DFT results

formula & space group & case & method & result \\
\hline
BaSr3In2 & Pmc21 & - & DFT (r2SCAN) & mean Bader basin volume (Ba) 35.5 Å³; mean Bader basin volume (Sr) 26.0 Å³; mean Bader basin volume (In) 66.5 Å³ \\
YUCl6 & R-3 & - & r²SCAN+U & nearest neighbours (Y–Cl) 2.65 Å; nearest neighbours (U–Cl) 2.78 Å \\
Mg2VGa3 & Cmcm & - & DFT (r2SCAN) & net magnetic moment 0.00 μB per atom \\
SrAuAl$_{3}$ & I4mm & - & DFT (r2SCAN) & resistivity times mean free path along worst axis 16.0 ×10⁻¹⁶ Ω m² \\
K$_{2}$Cu$_{5}$(OH)$_{4}$Cl$_{8}$·2H$_{2}$O & Pc & - & DFT (r2SCAN) & effective density of valence states at 300 K 2.7e+20 per cm³; distance to the next valence band of its spin 0.00 eV; distance to the valence top of the other spin 0.02 eV \\
C13H9CoNO5 & Imma, No. 74 & - & r²SCAN+rVV10 & formation energy -0.30 eV per atom \\
Cu$_{3}$SF$_{2}$ & Imm2 & - & DFT (r2SCAN) & interband ε2 (0.5 eV) 0.13; interband ε2 (0.75 eV) 2.6; interband ε2 (1 eV) 5.5; interband ε2 (1.25 eV) 6.9; interband ε2 (1.5 eV) 3.6; interband ε2 (2 eV) 3.3 \\
Li$_{4}$SnSb$_{2}$ & R$\bar{3}$m & recoil-free γ-ray resonance absorption by antimony-121 & DFT (r2SCAN) & isomer shift against InSb (Sb) 0.64 mm/s; quadrupole coupling (Sb) -0.59 mm/s; field gradient Vzz (Sb) 1.34 ×10²¹ V/m²; field gradient's asymmetry (Sb) 0.00 \\